First-principles data

α-aluminum(III) oxide (#167), C_Al, charge +3, spin 1, about C1 symmetry, nucleus: Al with 6 O at 1.83 to 1.99 Å, 1.88 Å from the atom with the most spin | PBEsol on HSE06 geometries | ²⁷Al quadrupolar coupling constant -2.18 MHz | N↑ − N↓ in the atom's Voronoi cell -0.005 electrons